| Compound | Symmetry | Case | Method | Remark | Electron affinity (EA) [eV] | lab value |
|---|---|---|---|---|---|---|
| gallium antimonide(110) | - | 8.8 Å slab | TPSS | - | 3.98 | electron affinity = 4.06 eV (single crystal, (110) face, photoelectric threshold minus gap) |
| CdHg4Te5 | I-4m2 | (100) surface, 4.7 Å film | PBEsol+D3 | - | 3.43 | - |
| SnSi$_3$CGe$_3$(010) | Cm, No. 8 | 3.8 Å slab | rev-vdW-DF2 | - | 4.05 | - |
| HfZnNa$_2$O$_4$(010) | C2/m, No. 12 | 6.3 Å slab | PBEsol | - | 2.69 | - |
| 3R-molybdenum disulfide | - | atomically thin sheet, 3-layer | PBE+D3(BJ) | doubtful | 4.32 | MoS2 (P63/mmc): electron affinity = 4 eV |
| As$_2$Sb$_2$Se$_3$Te$_3$ | Cm, No. 8 | atomically thin sheet, 2-layer | LDA | doubtful | 4.40 | - |
| SnHf$_2$S$_3$Se$_3$ | Cm, No. 8 | atomically thin sheet, 2-layer | PBE+D3(BJ) | - | 5.52 | - |
| Al$_4$PAs$_2$Sb(11$\bar{2}$0) | P3m1, No. 156 | 8.2 Å slab | PBE | - | 3.82 | - |